First-principles data

FrCs2I3F6 [C2/m] by PBEsol -> mean electron effective mass 0.90 m_e
Ag<sub>2</sub>SnGeBr<sub>6</sub> [#146], -4.5% uniaxial deformation along [0001] by r²SCAN -> lowest optical phonon at the zone centre (negative if imaginary) 28.03 cm⁻¹
Pb<sub>2</sub>CdSnS<sub>4</sub> [#166], using the Pb<sub>2</sub>CdSnSe<sub>4</sub> cell parameters by B3LYP -> calculated smallest direct gap 1.512 eV
Pb<sub>6</sub>S<sub>3</sub>SeTe<sub>2</sub> [#12] by r²SCAN (remark: doubtful) -> mean electron effective mass 0.16 m_e
RuPt [#187] by PBEsol -> formation energy 0.12 eV/atom
Ba<sub>2</sub>AlO<sub>3</sub>Br [#129] by r²SCAN (remark: without LO-TO splitting) -> highest zone-center phonon frequency 714 cm-1
Si4GeSn3 [R3] by rMS-RPBEl -> formation energy 0.32 eV/atom
Al3NPSb [P3m1] by MS1 -> volume 19.5 Å³/atom
ZrAgGa [Amm2] by rev-vdW-DF2 -> density of states within about 0.4 eV of the Fermi level 0.643 states/eV per atom
FeB [#187], +2.25% (11-20) biaxial strain by LDA -> lowest optical phonon at the zone centre (negative if imaginary) 557.9 cm⁻¹
Cu2Au2Ag [C2/c], +1.5% biaxial strain in the (001) plane by PBEsol -> lowest optical phonon at the zone centre (negative if imaginary) 38.24 cm⁻¹
Cs<sub>2</sub>RbKS<sub>2</sub> [#115] by PBEsol -> formation energy -1.04 eV/atom
NaGeP [#160] by PBEsol (remark: without LO-TO splitting) -> highest zone-center phonon frequency 364 cm-1
NaAlSn<sub>2</sub>O<sub>6</sub> [#146] by PBEsol -> calculated band gap 1.97 eV
PdO2 [P63mc], +0.5% biaxial strain in the (0001) plane by r2SCAN+D3(BJ) -> lattice constant a 3.071 Å, lattice constant c 8.357 Å, density 6.734 g/cm³, mean distance to the nearest neighbour 2.016 Å, shortest distance from Pd to its first shell of neighbours 2.016 Å, longest distance from Pd to its first shell of neighbours 2.016 Å; vs experiment: unstrained PdO2 (rutile, P42/mnm): density 7.44 g/cm³ (powder, pycnometric)
CdZrZn [#129] by HSE06 -> volume 19.8 Å³/atom
In<sub>3</sub>BN<sub>3</sub>P [#156] by PBEsol -> lowest optical phonon at the zone centre (negative if imaginary) 57.38 cm⁻¹
RuRhCdSn [#216], using the RuRhZnSn cell parameters by HISS -> calculated band gap 0.00 eV
CSi<sub>3</sub> [#187], +1.5% (0001) biaxial strain by HSE06 (remark: without LO-TO splitting) -> highest zone-center phonon frequency 782 cm-1
Ru3ZnSi2 [P4/mmm] by HSE06 -> density of states within about 0.4 eV of the Fermi level 0.366 states/eV per atom
HgSnAs<sub>2</sub> [#122] by rSCAN (remark: doubtful: it includes the strain energy of another functional's geometry) -> formation energy -0.06 eV/atom
Ti<sub>3</sub>Zn<sub>2</sub>Ge [#123] by HSE06 (remark: doubtful: it includes the strain energy of another functional's geometry) -> formation energy -0.29 eV/atom
Mg<sub>2</sub>TiGeO<sub>6</sub> [#146] by PBEsol -> formation energy -2.65 eV/atom
VPd<sub>2</sub>Au [#123], -1.5% uniaxial deformation along [100] by HISS+SOC -> density of states within about 0.2 eV of the Fermi level 0.415 states/eV per atom, mean Fermi velocity 6.645 10⁵ m/s, uniaxial stress, positive in tension -2.962 GPa